We ran RPBE on a (11-21)-oriented InPdSm surface (space group P-62m) and found that its adsorption energy of H by RPBE is -0.39 eV. We ran r²SCAN on Ni8Zn (space group I4/mmm) and found that its formation energy is 0.0 eV per atom. When an argon interstitial defect (Ar_i) in zinc-blende gallium(III) nitride (space group F-43m) is calculated with r²SCAN, against HSE06's band edges, the defect's donor level, below the conduction-band bottom is 0.81 eV and the defect's deepest level, from the nearer band edge is 1.48 eV. We ran r²SCAN (on a learned potential's structures, which DFT didn't relax again where its forces were small, with any size correction from that potential's own relaxations) on PbTi3O7 (space group P21/m) and found that its migration barrier for interstitial Cu along the easiest path is 0.729 eV. We ran HSE06 with spin-orbit coupling on ordered ZnTe0.5Se0.5 (space group P-4m2) and found that its excess of the least direct gap over the band gap by HSE06 with spin-orbit coupling is 0.00 eV and its narrowing of HSE06's band gap by spin-orbit coupling is 0.26 eV. We ran r²SCAN+rVV10 on indium(III) antimonide (InSb) (space group P4/nmm) and found that its density is 6.80 g/cm³, its energy above competing phases is 174 meV/atom, its cohesive energy is 2.75 eV/atom and its states at Fermi level is 0.27 per eV per atom. Experimentally, InSb (F-43m) has a cohesive energy of 523 kJ/mol, or 2.71 eV per atom. Experimentally, InSb (cubic -43m, F-43m) has a density of 5770 kg/m³, or 5.77 g/cm³. When a (1 0 1)-oriented RhScSi2 surface (space group Pnma) is calculated with r²SCAN, the work function is 4.5 eV. When Hf5Ga2N3 (space group R-3m) is calculated with r²SCAN, the shear modulus is 122 GPa and the Young's modulus is 300 GPa. We ran r²SCAN on TaTiSi (space group P-62m) and found that its formation energy is -0.7 eV per atom. When titanium trisulfide (TiS3) (space group P21/m) is calculated with vdW-DF-cx, the exfoliation energy is 24.1 meV/Å², the depth of a free layer's highest filled level below the vacuum's is 5.471 eV, the net moment of a free layer is 0 μB per nm², the calculated excess of a free layer's least direct gap over its band gap is 0.00 eV and the calculated excess of a free layer's band gap over the crystal's is 0.04 eV. We ran r²SCAN on Ti3Zr12Pb16AgO48 (space group P1) and found that its formation energy is -2.5 eV per atom. We ran r²SCAN on ilmenite CdSnO3 (space group R-3) and found that its density is 7.13 g/cm³, its energy above competing phases is 1 meV/atom and its cohesive energy is 4.21 eV/atom. Experiment gives CdSnO3 (perovskite type, Pnma) a density of 7.615 g/cm³ (X-ray cell volume). We ran r²SCAN on the neutral indium vacancy (V_In) in In2SrP2 (space group P63/mmc) and found that its change of the net moment by a vacancy is 0.00 μB. We ran HSE on MoY6O12 (space group R-3) and found that its net magnetic moment is 0.0 μB per atom. We ran r²SCAN on the (001) surface of LaPd2Cu (space group Pnma) and found that its work function is 3.4 eV. When lithium calcium germanate (Li2CaGeO4) (space group I-42m) is calculated with G0W0@r²SCAN, the calculated band gap by G0W0 is 7.33 eV. When Al3PdSc3Ge2 (space group P-62m) is calculated with r²SCAN, the net magnetic moment is 0.0 μB per atom. When TcTa3Lu12O28 (space group C2) is calculated with r²SCAN, the formation energy is -3.5 eV per atom. We ran r²SCAN on a (2 1 1)-oriented FeV2Ge surface (space group P42/mmc) and found that its work function is 4.1 eV. When a (1 1 0)-oriented InHg2CuS4 surface (space group Pmn21) is calculated with r²SCAN, the ionization potential is 5.4 eV. We ran HSE06+D3 on NaYHgS3 (space group Cmcm) and found that its net magnetic moment is 0.0 μB per atom. We ran r²SCAN on RuMgO4 (space group Cmcm) and found that its calculated band gap is 1.1 eV. When In2BaSb4 (space group Pnma) is calculated with r²SCAN+rVV10, the calculated band gap is 0.4 eV. When it is measured, the band gap is 0.1 eV (approximate). We ran r²SCAN+D4 on Sb4S3 (space group R-3m) and found that its bulk modulus is 32 GPa. We ran GGA-PBEsol on MgHf5N6 (space group C2/m) and found that its formation energy is -1.8 eV per atom. We ran HSE on CuGd3O6 (space group Ia-3) and found that its calculated least direct gap is 1.46 eV. When Pd3BaLi9 (space group C2/m) is calculated with r²SCAN, the density is 3.59 g/cm³, the energy above competing phases is 18 meV/atom, the cohesive energy is 2.44 eV/atom and the states at Fermi level is 0.34 per eV per atom. When AlCdSbTe (space group Pmn21) is calculated with HSE06+D3, the calculated least direct gap is 2.05 eV, the calculated band gap with spin-orbit coupling is 1.82 eV, the density is 5.30 g/cm³ and the energy above competing phases is 7 meV/atom. When a (1 1 0)-oriented ordered Hg0.75Zn0.25S surface (space group P-43m) is calculated with r²SCAN+rVV10, the semilocal ionisation energy is 5.95 eV and the semilocal electron affinity is 5.55 eV. We ran r²SCAN on V5C2 (space group C2/c) and found that its formation energy is -0.4 eV per atom. When Mo2CrLiO8 (space group P-1) is calculated with r²SCAN+U, the formation energy is -2.1 eV per atom. We ran r²SCAN+rVV10 on the neutral tellurium vacancy (V_Te) in SnZnCu2Te2Se2 (space group C2) (Te-rich growth conditions) and found that its formation energy is 1.7 eV.